Computed values

We ran HSE06 ΔSCF on r²SCAN+rVV10 geometries on a surface O atom (bonded to Mo of the adsorbate; accepting an H bond from O; 0.9 Å above the adsorbate-free surface's top heavy atom) beside the adsorbed product of the step O-MoCl4* + H2O → O-MoCl3(OH)* + HCl (earlier: MoCl5 binds at O-H and loses Cl as HCl) on hydroxylated monoclinic HfO2(-111), with 2.3 terminal OH and 2.3 bridging OH per nm² (coverage 0.76 per nm²) (remark: its lab check passed, but had no case like this; the product may have lower forms) and found that its EB(O 1s) (adsorbate-free surface E_vac = 0, calibrated to one experimental line) is 536.54 eV and its binding energy offset of the oxygen 1s photoemission peak from the substrate's own peak is 1.35 eV.
We ran PBEsol ΔSCF on r²SCAN+rVV10 geometries on a surface O atom (bonded to 3 Al, and to Al of the adsorbate; 0.2 Å below the adsorbate-free surface's top heavy atom; one of 3 alike) beside intact adsorbed AlMeCl2 on clean (0001) face of Al₂O₃ in the alpha phase (coverage 0.73 × 10¹⁴ cm⁻²) (remark: its lab check passed, but had no case like this) and found that its EB(O 1s) (adsorbate-free surface E_vac = 0, calibrated to one experimental line) is 536.55 eV and its binding energy offset of the oxygen 1s photoemission peak from the substrate's own peak is 1.09 eV.
When an O atom (in a molecule with no bond to the surface; bonded to C; accepting 2 H bonds from O) of intact adsorbed acetic acid on α-quartz SiO2(0001) with 9.7 geminal silanols per nm² (coverage 0.70 per nm²) is calculated with r²SCAN ΔSCF on r²SCAN+rVV10 geometries (remark: its lab check passed, but had no case like this), the EB(O 1s) (adsorbate-free surface E_vac = 0, calibrated to one experimental line) is 538.61 eV, the binding energy offset of the oxygen 1s photoemission peak from the substrate's own peak is 0.61 eV, the initial-state part of BE(O 1s) − BE(substrate O 1s) is 0.46 eV and the final-state (screening) contribution to the O 1s binding energy shift from the substrate line is 0.15 eV.
When an O atom (in C3H9O3Sn; bonded to C and Sn; one of 2 alike) of the adsorbed product of the step O-H* + Sn(OMe)4 → O-Sn(OMe)3* + MeOH on hydroxylated wurtzite ZnO(0001) surface with 5.6 OH per nm² in bridge sites (coverage 0.92 × 10¹⁴ cm⁻²) is calculated with r²SCAN ΔSCF on r²SCAN+rVV10 geometries (remark: its lab check passed, but had no case like this; the slab has an unscreened polarization field; the slab's own field lowers the top's lines by roughly 0.2 eV against the substrate's; the product may have lower forms), the EB(O 1s) (adsorbate-free surface E_vac = 0, calibrated to one experimental line) is 534.26 eV, the binding energy offset of the oxygen 1s photoemission peak from the substrate's own peak is 0.98 eV and the initial-state part of BE(O 1s) − BE(substrate O 1s) is 0.00 eV.
When a surface O atom (bonded to Ti, and to Zr of the adsorbate; level with the adsorbate-free surface's top heavy atom) beside reacted Zr(NMe2)4 (turned into C8H26N4Zr (with H2 from the slab, on O)) on surface-hydroxylated anatase TiO₂(001) (4.7 OH_t/nm²) (coverage 0.78 × 10¹⁴ cm⁻²) is calculated with PBEsol ΔSCF on r²SCAN+rVV10 geometries (remark: its lab check passed, but had no case like this; the real surface's full reconstruction is left out; other products may be lower), the EB(O 1s) (adsorbate-free surface E_vac = 0, calibrated to one experimental line) is 535.43 eV and the binding energy offset of the oxygen 1s photoemission peak from the substrate's own peak is -0.26 eV.